Simulation summary

## MoReS4, sheet
r2SCAN meta-GGA results
ionisation energy: 4.92 eV

## Ba2CdB2O6, (100) slab, around 8 Å in thickness
HSE06 hybrid DFT results
ionisation energy: 5.16 eV

## Na2PtI6 (R-3), atomically thin sheet, 1L
HLE17 results
ionisation energy: 7.79 eV

## KPrTe2 (R-3m), (11-20) face, d_slab = 4.6 Å
HSE06+SOC results
remark: doubtful: this k-mesh is coarse for a metal
ionisation energy: 5.34 eV

## LiCaGaF6 (P312), (11-20) face, d_slab = 5.1 Å
PBEsol+D3(BJ) results
ionisation energy: 8.37 eV

## SrZn2F6 (C2/m), (010) surface, 6.0 Å film
DFT (PBEsol) results
ionisation energy: 7.22 eV

## Cd4HgSeTe4 (Imm2), (100) face, d_slab = 9.1 Å
HSE12 results
ionisation energy: 5.96 eV

## CaHfS3 (calcium hafnium sulfide) (Pnma), (100) face, d_slab = 13.9 Å
HSEsol results
ionisation energy: 6.79 eV

## BaLaCuS3 (P21/m), (010) surface, 8.1 Å film
HSE06 hybrid DFT results
ionisation energy: 4.88 eV

## Al6PAs5 (C2), (100) face, d_slab = 17.9 Å
vdW-DF-cx results
ionisation energy: 5.34 eV

## Bi2SeO6 (Ccce), (110) face, d_slab = 10.7 Å
DFT-LDA results
ionisation energy: 6.90 eV

## CaGe2P2 (R-3m), sheet, 1 layer
HSE06 hybrid DFT results
ionisation energy: 5.06 eV

## Rb2NiH4, (100) film, about 9 Å thick (on the ordered crystal's own axes)
DFT (PBEsol) results
ionisation energy: 3.32 eV

## ordered HgSe0.5Te0.5 (I-42d), (110) face, d_slab = 6.7 Å
HSE06 hybrid DFT results
ionisation energy: 5.53 eV

## NaAlP2Se6, atomically thin sheet
PBEsol+D3(BJ) results
ionisation energy: 6.18 eV

## NaHS (R3m), (11-20) surface, 6.6 Å film
r2SCAN+D4 results
ionisation energy: 5.58 eV